formula; space group; method; remark; result
monoclinic La4Sr3Se8; C2/m, monoclinic; r2SCAN+rVV10; -; "plasma frequency 2.90 eV; rms Fermi velocity 5.78 ×10⁵ m/s; resistivity times mean free path 34.2 ×10⁻¹⁶ Ω m²; lowest plasma frequency 2.61 eV; highest plasma frequency 3.10 eV; resistivity times mean free path along best axis 30.2 ×10⁻¹⁶ Ω m²"
cubic NiCaH3; Pm-3m, cubic; DFT-r2SCAN; metallic, and in good metals electrons carry most of the heat; "electronic thermal conductivity by Wiedemann Franz at 300 K (PBEsol) 280 W/(m K); bulk over shear modulus 1.67; longitudinal sound speed 6.78 km/s; transverse sound speed 3.92 km/s; mean sound speed 4.35 km/s; Debye temperature 632 K; minimum lattice thermal conductivity 1.9 W/(m K)"
trigonal Bi2AgCeLi2; P-3m1, trigonal; DFT-r2SCAN; -; net moment 0.0 μB per atom
Ca2Ir4GeP3; P-4m2; DFT-r2SCAN; -; "quadrupole coupling size (Ge) 43.8 MHz; highest NQR line (Ge) 7.31 MHz"
hexagonal Sn3Zr10Sb3; P-62m, hexagonal; DFT-r2SCAN; -; "interband ε2 (3 eV) 11; interband ε2 (5 eV) 11"
tetragonal Pt12Fe3Mn; P4/mmm, tetragonal; DFT-r2SCAN; -; net moment 0.0 μB per atom
orthorhombic Pb4AgCs3; Pmmn, orthorhombic; DFT-r2SCAN; -; "mean Bader basin volume (Cs) 45.0 Å³; mean Bader basin volume (Ag) 30.8 Å³; mean Bader basin volume (Pb) 48.6 Å³"
monoclinic Sn4GeS6; Cc, monoclinic; r2SCAN+rVV10; -; "mean Bader basin volume (Sn) 27.0 Å³; mean Bader basin volume (Ge) 12.4 Å³; mean Bader basin volume (S) 30.5 Å³"